First-principles data

[r²SCAN with HSE06 band edges] Ni/Ga2AsSb(001) interface (remark: this method failed a lab check: a barrier's change between two contacts on one III–V crystal; this method failed a lab check: a barrier's change between two nitrides or other such compounds on Si or Ge): electron barrier = 0.171 eV, hole barrier = 0.241 eV
[r²SCAN+rVV10 with HSE06 band edges] TmAu(110)/AlSb(110) (remark: this method failed a lab check: a barrier's change between two metals on one substrate; 4f levels left out): electron barrier = 0.872 eV, hole barrier = 0.682 eV
[r²SCAN+rVV10 with HSE06 band edges] Sr-terminated SrZrO3(101)–Ba(110) interface: electron barrier = 0.497 eV
[r²SCAN+rVV10 with HSE06 band edges] Cu2GeTe3(101)/hexagonal MoTe2(0001) (remark: this method failed a lab check: a barrier's change between two metals on one substrate): electron barrier = 0.544 eV, hole barrier = 0.664 eV
[r²SCAN+rVV10 with HSE06 band edges] MnPd(001)/MgAs4(101) (remark: this method failed a lab check: a barrier's change between two metals on one substrate): electron barrier = 0.733 eV, hole barrier = 0.669 eV
[r²SCAN+rVV10 with HSE06 band edges] AlB2-type YSi2(10-10)/CuInTe2(103), lattice match 3 (remark: this method failed a lab check: a barrier's change between two metals on one substrate): electron barrier = 0.488 eV, hole barrier = 0.344 eV
[r²SCAN+rVV10 with HSE06 band edges] TaN(110)–ML SnSe interface (remark: the sheet didn't stay whole; this method failed a lab check: a barrier's change between two contacts, against spectra): electron barrier = 0.724 eV, hole barrier = 0.821 eV
[r²SCAN+rVV10 with HSE06 band edges] C2 Ni5Ge3(100) on P63/mmc InSe(0001) (remark: this method failed a lab check: a barrier's change between two metals on one substrate): electron barrier = 0.448 eV, hole barrier = 0.674 eV
[r²SCAN+rVV10 with HSE06 band edges] CuMnAs(001)/trigonal Si3N4(10-10) (remark: this method failed a lab check: a barrier's change between two metals on one substrate): electron barrier = 4.39 eV, hole barrier = 1.76 eV
[r²SCAN with HSE06 band edges] Ho/BeTe(110) interface (remark: this method failed a lab check: a barrier's change between two contacts on one III–V crystal; this method failed a lab check: a barrier's change between two nitrides or other such compounds on Si or Ge; 4f levels left out): electron barrier = 0.871 eV, hole barrier = 1.54 eV
[r²SCAN+rVV10 with HSE06 band edges] Li3PO4(110)–Ir(111) interface: electron barrier = 4.99 eV
[r²SCAN with HSE06 band edges] Ba/GaSb(110) interface (remark: this method failed a lab check: a barrier's change between two contacts on one III–V crystal; this method failed a lab check: a barrier's change between two nitrides or other such compounds on Si or Ge): electron barrier = 0.356 eV, hole barrier = 0.182 eV
[r²SCAN with HSE06 band edges] TiGe2/GaAs(001) interface (remark: this method failed a lab check: a barrier's change between two contacts on one III–V crystal; this method failed a lab check: a barrier's change between two nitrides or other such compounds on Si or Ge): electron barrier = 0.474 eV, hole barrier = 0.751 eV
[r²SCAN+rVV10 with HSE06 band edges] ScB2(10-11)/Si2CN4(100) (remark: this method failed a lab check: a barrier's change between two metals on one substrate): electron barrier = 2.94 eV, hole barrier = 2.83 eV
[r²SCAN+rVV10 with HSE06 band edges] VNi3(101)/La2Hf2O7(110) (remark: this method failed a lab check: a barrier's change between two metals on one substrate): electron barrier = 1.54 eV, hole barrier = 4.36 eV
[r²SCAN with HSE06 band edges] Ir/Ga2AsSb(110) interface (remark: this method failed a lab check: a barrier's change between two contacts on one III–V crystal; this method failed a lab check: a barrier's change between two nitrides or other such compounds on Si or Ge): electron barrier = 0.0749 eV, hole barrier = 0.337 eV
[r²SCAN+rVV10 with HSE06 band edges] Fm-3m Al(111) on R3m MoS2(0001) (remark: this method failed a lab check: a barrier's change between two metals on one substrate): electron barrier = 0.439 eV, hole barrier = 0.972 eV; vs lab value: Al on MoS2: Schottky barrier for electrons = 7 meV (approximate, three layers thick, transistor contact)
[r²SCAN+rVV10 with HSE06 band edges] Mg(10-10)/Ba4Ta2O9(0001) (remark: this method failed a lab check: a barrier's change between two metals on one substrate): electron barrier = 4.42 eV, hole barrier = 1.18 eV
[r²SCAN+rVV10 with HSE06 band edges] I4/m Hf5Te4(110) on P3121 Te(10-10) (remark: this method failed a lab check: a barrier's change between two metals on one substrate): electron barrier = 0.468 eV, hole barrier = -0.0564 eV
[r²SCAN+rVV10 with HSE06 band edges] TaSe2–ML GaSe interface (remark: this method failed a lab check: a barrier's change between two contacts, against spectra): electron barrier = 2.06 eV, hole barrier = 0.932 eV
[r²SCAN+rVV10 with HSE06 band edges] TaN(10-11) (P-62m)/Bi4Si3O12(100) (remark: this method failed a lab check: a barrier's change between two metals on one substrate): electron barrier = 2.24 eV, hole barrier = 2.59 eV
[r²SCAN+rVV10 with HSE06 band edges] Ni3S2(10-11)/Mg3P2(100) (remark: this method failed a lab check: a barrier's change between two metals on one substrate): electron barrier = 0.610 eV, hole barrier = 1.62 eV
[r²SCAN+rVV10 with HSE06 band edges] Sb2O3(100)–Os(0001) interface: electron barrier = 1.26 eV
[r²SCAN+rVV10 with HSE06 band edges] P4/mmm TiAl(101) on P63/mmc InGaO3(0001) (remark: this method failed a lab check: a barrier's change between two metals on one substrate): electron barrier = -0.165 eV, hole barrier = 3.46 eV